DFT results

When an O atom (neighbours Ga at 1.84 Å (which has 4 O), In at 2.09 Å (5 O), In at 2.10 Å (4 O)) in reduced-density amorphous InGaZnO4 (ρ = 5.53 g cm⁻³) (pristine structure from quench run 3) is calculated with LAK ΔSCF on r²SCAN geometries (remark: not checked against measurements; a learned potential made the glass), the O 1s core-level shift (CLS) from the mean O binding energy in the pristine film is 0.52 eV.